Simulation summary

Formula, Symmetry, Theory, Result
MnCo2Ni9, P4/mmm, DFT-r2SCAN, electronic DOS in a window of about ±0.4 eV centered on the Fermi energy 0.912 states/eV per atom; spin polarization P close to the Fermi level -68.23 %; maximum site-projected spin moment 3.661 Bohr magnetons
Co4Fe3Ge2, No. 164, HISS, computed energy gap 0.00 eV